* HfCrIr6 in P4/mmm: DFT (PBEsol) volume 14.3 Å³ per atom
* Ta5W4 in P-3m1: DFT (PBEsol) volume 16.7 Å³ per atom
* ordered CuTe0.25Se0.25S1.5 in P1, No. 1: PET-OMat-S (machine-learned potential) volume 19.9 Å³ per atom
* Y4GeBiSe2 in Imma, -3% biaxial strain in the (001) plane: DFT (r2SCAN) volume 25.1 Å³ per atom